At the r2SCAN level, Mg diffusion in fcc Ir (bulk) (remark: this method missed its lab check) shows a migration energy of the substitutional magnesium–iridium vacancy complex of 2.66 eV.